Task: estimate the r2SCAN meta-GGA result for Bi2 In1 Pd7 [#139].
Answer: average volume of palladium atoms by Bader partitioning 18.3 Å^3, average volume of indium atoms by Bader partitioning 14.6 Å^3 and average volume of bismuth atoms by Bader partitioning 22.5 Å^3

Q: What does r2SCAN meta-GGA give for Ge2 La2 Ni1 Pd1 [#187]?
A: The average volume of lanthanum atoms by Bader partitioning is 22.5 Å^3, the average volume of nickel atoms by Bader partitioning is 18.5 Å^3, the average volume of palladium atoms by Bader partitioning is 23.0 Å^3 and the average volume of germanium atoms by Bader partitioning is 23.6 Å^3.